1. wurtzite AlN [P63mc], B on Al's site next to Ga on Al's site, charge +1, C1 symmetry, atom: the defect's B, with 3 N as neighbours: DFT-r2SCAN on-site IFC along the stiffest principal axis (rest of the lattice fixed) 27.4 eV/Å², on-site force constant along the intermediate principal axis (all other atoms fixed) 26.6 eV/Å², on-site IFC (softest axis, other atoms fixed) 16.8 eV/Å²
2. 4H-SiC [P6$_3$mc, hexagonal], fluorine–scandium complex (F$_\text{C}$–Sc$_\text{Si}$), 4H polytype, charge 0, C1 but nearly Cs symmetry, atom: the defect's F, with 1 Si and 1 Sc as neighbours: DFT-r2SCAN on-site IFC along the stiffest principal axis (rest of the lattice fixed) 34.7 eV/Å², on-site force constant along the intermediate principal axis (all other atoms fixed) 5.60 eV/Å², on-site IFC (softest axis, other atoms fixed) 2.48 eV/Å²
3. bixbyite Y$_2$O$_3$, nitrogen–nitrogen complex (N$_\text{O}$–N$_\text{O}$), charge +4, C1 symmetry, atom: the other of the defect's two N, with 1 N and 4 Y as neighbours: DFT-r2SCAN on-site IFC along the stiffest principal axis (rest of the lattice fixed) 120.6 eV/Å², on-site force constant along the intermediate principal axis (all other atoms fixed) 7.63 eV/Å², on-site IFC (softest axis, other atoms fixed) 1.51 eV/Å²
4. beta-Ga$_2$O$_3$ [C2/m, monoclinic], beryllium–silicon complex (Be$_\text{Ga}$–Si$_\text{Ga}$), charge 0, at a 4-fold site of Ga, C1 symmetry, atom: the defect's Be, with 4 O as neighbours: DFT-r2SCAN on-site IFC along the stiffest principal axis (rest of the lattice fixed) 13.4 eV/Å², on-site force constant along the intermediate principal axis (all other atoms fixed) 10.8 eV/Å², on-site IFC (softest axis, other atoms fixed) 7.85 eV/Å²
5. o-HfO$_2$ [Pca2$_1$, orthorhombic], carbon–silicon complex (C$_\text{O}$–Si$_\text{Hf}$), charge +2, at a 4-fold site of O, C1 symmetry, atom: the defect's C, with 2 O, 1 Si and 2 Hf as neighbours: DFT-r2SCAN (remark: the structure may be metastable in r2SCAN) on-site IFC along the stiffest principal axis (rest of the lattice fixed) 31.0 eV/Å², on-site force constant along the intermediate principal axis (all other atoms fixed) 19.6 eV/Å², on-site IFC (softest axis, other atoms fixed) 9.89 eV/Å²
6. Ge, aluminum–carbon complex (Al$_\text{Ge}$–C$_\text{Ge}$), at the measured lattice, charge -1, C3v symmetry, atom: the defect's C, with 1 Al and 3 Ge as neighbours: DFT-r2SCAN on-site IFC along the stiffest principal axis (rest of the lattice fixed) 13.1 eV/Å², on-site force constant along the intermediate principal axis (all other atoms fixed) 10.8 eV/Å², on-site IFC (softest axis, other atoms fixed) 10.8 eV/Å²
7. bixbyite In2O3 [Ia-3], C on O's site next to F on O's site, charge +1, C1 symmetry, atom: the defect's F, with 4 In as neighbours: DFT-r2SCAN on-site IFC along the stiffest principal axis (rest of the lattice fixed) 11.1 eV/Å², on-site force constant along the intermediate principal axis (all other atoms fixed) 3.58 eV/Å², on-site IFC (softest axis, other atoms fixed) 2.99 eV/Å²
8. c-BN, carbon–vacancy complex (C$_\text{B}$–V$_\text{B}$), charge 0, Cs symmetry, atom: the defect's C, with 4 N as neighbours: DFT-r2SCAN on-site IFC along the stiffest principal axis (rest of the lattice fixed) 45.9 eV/Å², on-site force constant along the intermediate principal axis (all other atoms fixed) 37.4 eV/Å², on-site IFC (softest axis, other atoms fixed) 31.6 eV/Å²
9. θ-Al2O3 [C2/m], Hf on Al's site next to interstitial H, charge -2, Cs symmetry, atom: the defect's H, with 2 Al, 1 Hf and 1 O as neighbours: DFT-r2SCAN on-site IFC along the stiffest principal axis (rest of the lattice fixed) 10.5 eV/Å², on-site force constant along the intermediate principal axis (all other atoms fixed) 8.09 eV/Å², on-site IFC (softest axis, other atoms fixed) 5.94 eV/Å², harmonic zero-point energy difference (H minus D) 80 meV
10. HfZrO$_4$ [Pc, monoclinic], carbon–titanium complex (C$_\text{O}$–Ti$_\text{Hf}$), polar orthorhombic phase, Hf and Zr in alternate (001) planes, charge +2, at a 3-fold site of O, C1 symmetry, atom: the defect's C, with 2 O, 1 Ti and 1 Hf as neighbours: DFT-r2SCAN on-site IFC along the stiffest principal axis (rest of the lattice fixed) 31.9 eV/Å², on-site force constant along the intermediate principal axis (all other atoms fixed) 16.1 eV/Å², on-site IFC (softest axis, other atoms fixed) 15.8 eV/Å²
11. hexagonal La$_2$O$_3$, aluminum–zirconium complex (Al$_\text{La}$–Zr$_\text{La}$), charge -1, C1 symmetry, atom: the defect's Al, with 4 O, 1 Zr and 1 La as neighbours: DFT-r2SCAN on-site IFC along the stiffest principal axis (rest of the lattice fixed) 28.9 eV/Å², on-site force constant along the intermediate principal axis (all other atoms fixed) 26.0 eV/Å², on-site IFC (softest axis, other atoms fixed) 18.9 eV/Å²
12. cubic BAs [F-43m], As on B's site next to interstitial H, charge -1, C3v symmetry, atom: the defect's H, with 1 As as neighbours: DFT-r2SCAN on-site IFC along the stiffest principal axis (rest of the lattice fixed) 12.7 eV/Å², on-site force constant along the intermediate principal axis (all other atoms fixed) 3.52 eV/Å², on-site IFC (softest axis, other atoms fixed) 3.51 eV/Å², harmonic zero-point energy difference (H minus D) 69 meV
13. alpha-SnO [P4/nmm], Na on Sn's site next to interstitial H, charge 0, C1 symmetry, atom: the defect's Na, with 4 O and 1 H as neighbours: DFT-r2SCAN on-site IFC along the stiffest principal axis (rest of the lattice fixed) 6.41 eV/Å², on-site force constant along the intermediate principal axis (all other atoms fixed) 3.25 eV/Å², on-site IFC (softest axis, other atoms fixed) 2.27 eV/Å²
14. 2H-WSe$_2$, chlorine–oxygen complex (Cl$_\text{Se}$–O$_\text{Se}$), 2H polytype, at the measured lattice, charge +1, C3v symmetry, atom: the defect's Cl, with 3 W and 1 O as neighbours: DFT-r2SCAN on-site IFC along the stiffest principal axis (rest of the lattice fixed) 11.5 eV/Å², on-site force constant along the intermediate principal axis (all other atoms fixed) 7.91 eV/Å², on-site IFC (softest axis, other atoms fixed) 7.79 eV/Å²
15. diamond (C), boron–oxygen complex (B$_\text{C}$–O$_\text{C}$), charge -2, C1 symmetry, atom: the defect's O, with 1 C and 1 B as neighbours: DFT-r2SCAN on-site IFC along the stiffest principal axis (rest of the lattice fixed) 52.9 eV/Å², on-site force constant along the intermediate principal axis (all other atoms fixed) 26.1 eV/Å², on-site IFC (softest axis, other atoms fixed) 10.3 eV/Å²
16. tetragonal HfSiO$_4$ [I4$_1$/amd, tetragonal], phosphorus–yttrium complex (P$_\text{Si}$–Y$_\text{Hf}$), charge -2, C1 symmetry, atom: the defect's P, with 3 O and 1 Si as neighbours: DFT-r2SCAN on-site IFC along the stiffest principal axis (rest of the lattice fixed) 62.6 eV/Å², on-site force constant along the intermediate principal axis (all other atoms fixed) 41.9 eV/Å², on-site IFC (softest axis, other atoms fixed) 37.6 eV/Å²